{"compound": "Ru(chd) adsorbed on Ru(0001) precovered with 7.5 CO per nm²", "system": "1.59 nm² cell, chd: 1,3-cyclohexadiene", "method": "rev-vdW-DF2", "nearest-neighbour distance from adsorbate Ru to surface Ru [Å]": 2.33, "longest Ru–C bond in the adsorbed species [Å]": 2.25, "length of the longest C-C bond within the adsorbed species [Å]": 1.55}